| formula | symmetry | theory | result |
|---|---|---|---|
| In3PdPtTi3 | P-6 | r2SCAN meta-GGA | EFG V_zz (Pt) 10.1 ×10²¹ V/m²; EFG asymmetry parameter η at the Pt site 0.01 |
| CaScOsO6 | P-31c | r2SCAN meta-GGA | EFG V_zz (Os) 7.93 ×10²¹ V/m²; EFG asymmetry parameter η at the Os site 0.00; size of the Os NMR quadrupolar coupling C_Q 165 MHz; highest pure quadrupole resonance frequency of osmium 82.4 MHz |
| Ca3Au2Al4 | C2/m | r2SCAN meta-GGA | EFG V_zz (Au) 17.6 ×10²¹ V/m²; EFG asymmetry parameter η at the Au site 0.90; size of the Au NMR quadrupolar coupling C_Q 232 MHz; highest pure quadrupole resonance frequency of gold 131 MHz |
| IrLa3Sr | Imma | r2SCAN meta-GGA | EFG V_zz (Ir) -17.7 ×10²¹ V/m²; EFG asymmetry parameter η at the Ir site 0.10 |
| AgLa7Pt2 | P4/mbm | r2SCAN meta-GGA | EFG V_zz (Pt) 29.5 ×10²¹ V/m²; EFG asymmetry parameter η at the Pt site 0.28; EFG asymmetry parameter η at the Ag site 0.47 |
| Au9Pt4Sc11 | Cmmm | r2SCAN meta-GGA | EFG V_zz (Pt) 20.7 ×10²¹ V/m²; EFG asymmetry parameter η at the Pt site 0.15 |
| AuCMn2 | R-3m | r2SCAN meta-GGA | EFG V_zz (Au) -14.1 ×10²¹ V/m²; EFG asymmetry parameter η at the Au site 0.00 |
| AuS2Sb | R-3m | r²SCAN+rVV10 | EFG V_zz (Au) -46.0 ×10²¹ V/m²; EFG asymmetry parameter η at the Au site 0.00; size of the Au NMR quadrupolar coupling C_Q 608 MHz; highest pure quadrupole resonance frequency of gold 304 MHz |
| YAuAl3 | Pnma | r2SCAN meta-GGA | EFG V_zz (Au) 8.26 ×10²¹ V/m²; EFG asymmetry parameter η at the Au site 0.03; size of the Au NMR quadrupolar coupling C_Q 109 MHz; highest pure quadrupole resonance frequency of gold 54.6 MHz |
| Ag2F8HgSn | P2/m | r2SCAN meta-GGA | EFG V_zz (Hg) -42.3 ×10²¹ V/m²; EFG asymmetry parameter η at the Hg site 0.58; size of the Hg NMR quadrupolar coupling C_Q 395 MHz; highest pure quadrupole resonance frequency of mercury 209 MHz |
| Au4Cu4Pd5 | I4/m | r2SCAN meta-GGA | EFG V_zz (Au) 5.67 ×10²¹ V/m²; EFG asymmetry parameter η at the Au site 0.55; size of the Au NMR quadrupolar coupling C_Q 75.0 MHz; highest pure quadrupole resonance frequency of gold 39.3 MHz |
| CaGaPt | P63/mmc | r2SCAN meta-GGA | EFG V_zz (Pt) 25.7 ×10²¹ V/m²; EFG asymmetry parameter η at the Pt site 0.00 |
| Au4Ba3Pd4 | I-43m | r2SCAN meta-GGA | EFG V_zz (Au) -31.2 ×10²¹ V/m²; EFG asymmetry parameter η at the Au site 0.00; size of the Au NMR quadrupolar coupling C_Q 412 MHz; highest pure quadrupole resonance frequency of gold 206 MHz |
| Al3AuMg2 | P63/mmc | r2SCAN meta-GGA | EFG V_zz (Au) -14.9 ×10²¹ V/m²; EFG asymmetry parameter η at the Au site 0.00 |
| BPdPt | Fdd2 | r2SCAN meta-GGA | EFG V_zz (Pt) -3.34 ×10²¹ V/m²; EFG asymmetry parameter η at the Pt site 0.61 |
| BaAgAuSb2 | I-4m2 | r²SCAN+rVV10 | EFG V_zz (Ba) -0.37 ×10²¹ V/m² |
| TaPd4Pt4 | I4/mmm | r2SCAN meta-GGA | EFG V_zz (Pt) -8.39 ×10²¹ V/m²; EFG asymmetry parameter η at the Pt site 0.13 |
| AuGeInSe3 | Cmcm | r2SCAN meta-GGA | EFG V_zz (Au) -37.0 ×10²¹ V/m²; EFG asymmetry parameter η at the Au site 0.14; size of the Au NMR quadrupolar coupling C_Q 490 MHz; highest pure quadrupole resonance frequency of gold 246 MHz |
| AuHfNZr | Cmcm | r2SCAN meta-GGA | EFG V_zz (Au) 29.4 ×10²¹ V/m²; EFG asymmetry parameter η at the Au site 0.08; size of the Au NMR quadrupolar coupling C_Q 389 MHz; highest pure quadrupole resonance frequency of gold 195 MHz |
| Cs2HgPt | P-3m1 | r2SCAN meta-GGA | EFG V_zz (Pt) -26.6 ×10²¹ V/m²; EFG asymmetry parameter η at the Pt site 0.00 |
| Ca2LaRu | Pnma | r2SCAN meta-GGA | EFG V_zz (Ca) 2.37 ×10²¹ V/m²; EFG asymmetry parameter η at the Ca site 0.80; size of the Ca NMR quadrupolar coupling C_Q 2.34 MHz; highest pure quadrupole resonance frequency of calcium 0.466 MHz; EFG asymmetry parameter η at the La site 0.15 |
| IrPt2Sn3Y3 | P-62m | r2SCAN meta-GGA | EFG V_zz (Ir) 3.49 ×10²¹ V/m²; EFG asymmetry parameter η at the Ir site 0.00; size of the Ir NMR quadrupolar coupling C_Q 68.8 MHz; highest pure quadrupole resonance frequency of iridium 34.4 MHz |
| Ag4AuZn2 | Pbam | r2SCAN meta-GGA | EFG V_zz (Au) 10.5 ×10²¹ V/m²; EFG asymmetry parameter η at the Au site 0.11; size of the Au NMR quadrupolar coupling C_Q 139 MHz; highest pure quadrupole resonance frequency of gold 69.7 MHz |
| Co5Ir4 | I4/mmm | r2SCAN meta-GGA | EFG V_zz (Ir) -1.66 ×10²¹ V/m²; EFG asymmetry parameter η at the Ir site 0.50; size of the Ir NMR quadrupolar coupling C_Q 32.8 MHz; highest pure quadrupole resonance frequency of iridium 17.0 MHz |
| AlAuTiZn | Pmmm | r2SCAN meta-GGA | EFG V_zz (Au) 14.5 ×10²¹ V/m²; EFG asymmetry parameter η at the Au site 0.61 |
| Rb2CoAuO4 | Amm2 | r²SCAN+U | EFG V_zz (Au) -21.1 ×10²¹ V/m²; EFG asymmetry parameter η at the Au site 0.84 |
| Ca4PdSn | C2/c | r2SCAN meta-GGA | EFG V_zz (Pd) -9.35 ×10²¹ V/m²; EFG asymmetry parameter η at the Pd site 0.79; size of the Pd NMR quadrupolar coupling C_Q 149 MHz; highest pure quadrupole resonance frequency of palladium 40.8 MHz; EFG V_zz (Sn) 14.5 ×10²¹ V/m²; EFG asymmetry parameter η at the Sn site 0.01 |
| Au2Ge3Sr2 | Cmcm | r2SCAN meta-GGA | EFG V_zz (Au) 13.0 ×10²¹ V/m²; EFG asymmetry parameter η at the Au site 0.77; size of the Au NMR quadrupolar coupling C_Q 173 MHz; highest pure quadrupole resonance frequency of gold 94.4 MHz |
| Mg8IrPd2 | Immm | r2SCAN meta-GGA | EFG V_zz (Ir) -13.5 ×10²¹ V/m²; EFG asymmetry parameter η at the Ir site 0.10; size of the Ir NMR quadrupolar coupling C_Q 266 MHz; highest pure quadrupole resonance frequency of iridium 133 MHz |
| CaCd2IrO6 | P21/c | r2SCAN meta-GGA | EFG V_zz (Ir) -10.5 ×10²¹ V/m²; EFG asymmetry parameter η at the Ir site 0.88; size of the Ir NMR quadrupolar coupling C_Q 207 MHz; highest pure quadrupole resonance frequency of iridium 116 MHz |
| Ba2PtSb2 | C2/m | r²SCAN+rVV10 | EFG V_zz (Pt) 24.8 ×10²¹ V/m²; EFG asymmetry parameter η at the Pt site 0.67 |
| Ca2PtSn3 | Cm | r2SCAN meta-GGA | EFG V_zz (Pt) -6.32 ×10²¹ V/m²; EFG asymmetry parameter η at the Pt site 0.49 |